DFT results

At the r2SCAN+U level, GaTi3O6 [P1] shows a volume of 12.2 Å³ per atom.